cubic Na2S by GW (G0W0 from PBEsol) => theoretical lowest direct bandgap 4.147 eV
zinc-blende SZn (space group F-43m), -1.5% (001) biaxial strain by optB88-vdW => harmonic average of the effective mass of holes over crystal directions 0.369 m₀, strain energy 2.699 meV per atom, mean biaxial stress (tension positive) -1.354 GPa [observed: unstrained SZn (zincblende, F-43m): hole mass 0.59 m_e (300 K)]
Al2GaPSb2 (space group Cm) by PET-MAD-S 1.6 (machine-learned potential) => G_Hill 34.31 GPa, modulus of elasticity (Hill average) 86.15 GPa, Poisson's ratio (Voigt–Reuss–Hill average) 0.256, empirical Vickers hardness estimate 5.180 GPa, longitudinal sound speed in the polycrystalline material 4.962 km/s, vt (polycrystal) 2.843 km/s
N3NbTa2 (space group R32), +2.4% (0001) biaxial strain by PBEsol (remark: without LO-TO splitting) => highest Γ-point phonon frequency 545 cm⁻¹
ScAlN2 (space group P4/nmm), +0.8% biaxial strain in the (001) plane by PET-OMat-S (machine-learned potential) => V/N 10.3 Å³/atom
Al2CuIr (space group P4/mmm) by LDA => theoretical E_gap 0.00 eV
AlAsGa2P2 (space group I-4m2) by PBEsol => harmonic average of the effective mass of holes over crystal directions 0.211 m₀, G_Hill 47.24 GPa, modulus of elasticity (Hill average) 118.5 GPa, c11 153.0 GPa, c12 30.33 GPa
CHf2N2Nb (space group P3m1), at the lattice parameters of Hf2ZrCN2 by PBEsol => average distance from each atom to its closest neighbor 2.248 angstrom, ⟨d⟩ from the Nb site to its 6 NNs 2.283 angstrom